Computed values

Task: estimate the r²SCAN+rVV10 result for non-crystalline Sn-Ga-W-O (cation ratio Sn:Ga:W = 60:31:9) (remark: a learned potential made the glass).
Answer: density ρ 6.37 g/cm³